r2SCAN+rVV10 predicts that the reaction Si-H + H2 → Si-H + H2 of one molecule with one Si-H bond in a-Si:H with C_H = 10 at.% (simulation cell: H12Si108) (at one 1.5 Å bond picked for a low transition state, with the attacked Si bonded to 1 H and 3 Si, and the leaving H to 1 Si) (remark: a learned potential made the glass; some cells of the glass have a lower form) has a zero-point correction to the energy of the molecule beside the bond before it reacts (relative to the free gas and the empty glass) of 0.11 eV.
r2SCAN+rVV10 on rescaled rev-vdW-DF2 geometries predicts that P in place of one Ru atom 4.3 Å below the Al-terminated RuAl(100) surface (remark: the same calculation in rev-vdW-DF2 missed its lab check on pure metals) has a substitution energy (P taken from gaseous PH3 minus 3/2 H2, Ru returned to solid Ru) of 0.87 eV.
PBE0-D3(BJ)//ωB97X-D3(BJ) gives the process PtOCl2(g) + e⁻ → PtOCl(g) + Cl⁺(g) + 2e⁻ (remark: not checked against measurements; a ground state's spin is unsure) a thermochemical threshold energy at 0 K of 15.19 eV.
RPBE + harmonic transition-state theory on rescaled r2SCAN geometries and vibrations predicts that hydrogen interstitial migration in IrSi (Pnma, No. 62) (w/o tunneling, ∥ [010] (fastest axis), P_H2 = 1 bar, hypothetical dilute solid solution with no compound formed) (remark: not checked against measurements) has a log10 of the permeability in atoms/(m s) (100 °C) of 4.1, a log10 of the permeability in atoms/(m s) (400 °C) of 10.9 and a log10 of the permeability in atoms/(m s) (800 °C) of 14.0.
ωB97M-V//ωB97X-D3(BJ) gives the unimolecular decomposition of the free CF3CHF cation to H + CF3CF⁺ (parent molecule: 1,2,2,2-tetrafluoroethyl radical) (remark: not checked against measurements) a dissociation energy at 0 K of 4.88 eV.
r2SCAN meta-GGA gives interstitial Cl in amorphous In-Zn-O with an In/Zn atomic ratio of 5/1 (charge -1, as a chloride ion, with Cl bonded to In at 2.45 Å, In at 2.56 Å) (remark: a learned potential made the glass) a highest harmonic wavenumber of the defect's atoms, with the host held of 303 cm-1 and a Bader charge of that Cl of -0.65 e.
r2SCAN+rVV10 gives single Hf atom on free-standing ML 1H-MoS2 with an in-plane S divacancy, both vacancies in the top face at adjacent sites (adsorbed from below) (remark: this method missed its lab check) a height above the sheet's mid-plane of -2.34 Å.
RPBE//r2SCAN+rVV10 predicts that the reaction Al(PMe3)* + 3 F* → Al vacancy + AlF3(PMe3)(g) at a top Al atom (originally bonded to 5 F) on α-AlF3(01-12) at its fivefold site (1.92 nm² cell) (remark: not checked against measurements) has a desorption energy of the etch product of 2.79 eV.
HSE06-D3(BJ)//r2SCAN+rVV10 predicts that the etch step (*Si)GeCl3 + *Si-Cl → *Si-*Si + GeCl4(g), where the two that stay were already bonded before the step (GeCl4 leaving, with a neighbour's Cl; once the site has reacted with 2 Cl2; Ge in place of the reacting Si atom) on Cl-terminated Si(100)-(2×1), one Cl per dimer atom (surface unit cell of 1.18 nm²) (remark: r2SCAN+rVV10 missed its lab check on desorption; a better way to the gas may need less; includes the strain of a crowded layer) has a desorption energy of the gaseous product of 0.47 eV.
r2SCAN+rVV10//rev-vdW-DF2 predicts that MeC(NMe)2 adsorbed on the Co/Si-terminated CoSi(100) surface (1.17 nm² cell, Me-amd: N,N'-dimethylacetamidinate) (remark: not checked against measurements; a forced packing, past saturation; the slab's lower magnetic state isn't used) has a mean formation energy per adsorbate (4.3 per nm², against CH4(g), NH3(g) and H2(g)) of 3.85 eV.
harmonic transition-state theory on RPBE//rev-vdW-DF2 gives AlH3Br* dissociation to AlH2Br* + H* at the (110) surface of molybdenum a log10 of the backward rate constant in s⁻¹ (300 °C, per site at unit coverages) of 8.7.
transition-state theory on optB88-vdW//r2SCAN+rVV10 predicts that the reaction SiH4 → SiH3* + H* on Ru(0001) (clean surface) (at a gas pressure of 10 Pa, in a 1.01 nm² simulation cell) (remark: r2SCAN+rVV10 missed its lab check on sticking probabilities; a lower, reacted state exists; an upper limit; no saddle was found; other bonds change too) has a log10 of the net rate per site in s⁻¹, ignoring competing reactions (150 °C) of 4.7, a log10 of the net rate per site in s⁻¹, ignoring competing reactions (250 °C) of 4.6, a log10 of the net rate per site in s⁻¹, ignoring competing reactions (350 °C) of 4.6 and a log10 of the net rate per site in s⁻¹, ignoring competing reactions (450 °C) of 4.5.